Calculated properties

the gas-phase reaction HfCl3(OEt) → HfCl3(OH) + C2H4 was studied in transition-state theory on ωB97M(2)//PBE0-D3(BJ) (remark: not checked against measurements), where its log10 of the high-pressure rate constant in s⁻¹ (200 °C) equals -14.9, its log10 of the high-pressure rate constant in s⁻¹ (300 °C) equals -9.8 and its log10 of the high-pressure rate constant in s⁻¹ (400 °C) equals -6.3.
Within transition-state theory on ωB97M-V//PBE0-D3(BJ), the gas-phase reaction Hf(NiPr2)(OMe)3 → Hf(NHiPr)(OMe)3 + propene (remark: not checked against measurements) is found to have a log10 of the high-pressure rate constant in s⁻¹ (200 °C) of -18.1, a log10 of the high-pressure rate constant in s⁻¹ (300 °C) of -12.6 and a log10 of the high-pressure rate constant in s⁻¹ (400 °C) of -8.7.